Within DD-PBE0 on HSE06 geometries, the Al_Zn-V_Zn complex in wurtzite zinc(II) oxide in P63mc, #186 (charge +1, spin 1, about Cs symmetry, nucleus: Zn with 4 O at 1.94 to 2.00 Å, 2.0 Å from the atom with the most spin, mean of 2 alike, the higher in isotropic coupling's size of 2 such) is found to have a ⁶⁷Zn quadrupolar coupling constant C_Q of 16.9 MHz and a local spin population from Voronoi analysis of 0.007 electrons.

The N_O-Si_Ga complex in IGZO in P2/m, #10 (Ga and Zn ordered in rows, charge +1, spin 1/2, on the O site with 2 Ga and 2 Zn at a mean 2.03 Å, about C1 symmetry, nucleus: Zn with 3 O at 1.97 to 2.00 Å and 1 N at 2.04 Å, 2.04 Å from the atom with the most spin) was studied in HSE06 hybrid DFT, where its ⁶⁷Zn quadrupolar coupling constant C_Q equals -7.50 MHz, its η_Q equals 0.74, its local spin population from Voronoi analysis equals 0.002 electrons, its local s-channel spin population (PAW-sphere projection) equals -0.005 electrons, its local p-channel spin population (PAW-sphere projection) equals -0.005 electrons and its d-orbital spin population in the atom's PAW sphere equals 0.010 electrons.